DFT results

| formula | space group | method | result |
|---|---|---|---|
| BaSr<sub>2</sub>Al<sub>2</sub>As<sub>4</sub> (barium strontium aluminum arsenide) | C2/m, #12 | r²SCAN+rVV10 | Ba 5p orbital occupancy per atom 6.0; VBM-referenced center of mass of the occupied Ba 5p partial DOS -13.34 eV; Al 3p orbital occupancy per atom 1.9; As 4s orbital occupancy per atom 1.6; VBM-referenced center of mass of the occupied As 4s partial DOS -10.38 eV; As 4p orbital occupancy per atom 4.4 |
| Li3Y3PuSe8 | R-3m | r²SCAN+rVV10 | Y 4d orbital occupancy per atom 1.8; Pu 6d orbital occupancy per atom 2.5; Pu 5f orbital occupancy per atom 5.1; VBM-referenced center of mass of the occupied Pu 5f partial DOS -1.19 eV; Se 4p orbital occupancy per atom 4.7; VBM-referenced center of mass of the occupied Se 4p partial DOS -1.87 eV |
| Zr<sub>3</sub>Rh<sub>2</sub>PtZn<sub>3</sub> intermetallic | P-62m, #189 | r2SCAN | Zr 4d orbital occupancy per atom 3.2; occupied Zr 4d band center relative to the Fermi level -2.40 eV; Rh 4d orbital occupancy per atom 8.4; occupied Rh 4d band center relative to the Fermi level -2.98 eV; Pt 5d orbital occupancy per atom 9.2; occupied Pt 5d band center relative to the Fermi level -3.67 eV |
| SrRh6SiBi3 | P-6m2 | r2SCAN | Rh 4d orbital occupancy per atom 8.5; occupied Rh 4d band center relative to the Fermi level -2.56 eV; Si 3p orbital occupancy per atom 2.6; occupied Si 3p band center relative to the Fermi level -4.58 eV; Bi 6s orbital occupancy per atom 1.7; occupied Bi 6s band center relative to the Fermi level -11.93 eV |
| Y<sub>4</sub>AgTe<sub>2</sub>Se | P2/m, #10 | r²SCAN+rVV10 | Ag 4d orbital occupancy per atom 9.7; occupied Ag 4d band center relative to the Fermi level -5.53 eV; Y 4d orbital occupancy per atom 2.2; occupied Y 4d band center relative to the Fermi level -2.72 eV; Te 5s orbital occupancy per atom 1.6; occupied Te 5s band center relative to the Fermi level -12.54 eV |
| NpOsPN | P4/nmm, #129 | r2SCAN | P 3p orbital occupancy per atom 3.3; occupied P 3p band center relative to the Fermi level -4.95 eV; N 2p orbital occupancy per atom 3.6; occupied N 2p band center relative to the Fermi level -3.46 eV |
| Ca<sub>2</sub>Pd<sub>5</sub>Zn<sub>2</sub>Sb (calcium palladium zinc antimonide) | P4/mbm, #127 | r2SCAN | Pd 4d orbital occupancy per atom 9.6; occupied Pd 4d band center relative to the Fermi level -3.27 eV; Zn 3d orbital occupancy per atom 10; occupied Zn 3d band center relative to the Fermi level -7.76 eV; Sb 5s orbital occupancy per atom 1.7; occupied Sb 5s band center relative to the Fermi level -9.79 eV |
| BiMnSnO<sub>6</sub> (bismuth manganese tin oxide) | Pc, #7 | r²SCAN+U | Sn 5s orbital occupancy per atom 0.6; occupied Sn 5s band center relative to the Fermi level -7.53 eV; Sn 5p orbital occupancy per atom 0.8; occupied Sn 5p band center relative to the Fermi level -5.05 eV; O 2p orbital occupancy per atom 5.0; occupied O 2p band center relative to the Fermi level -3.58 eV |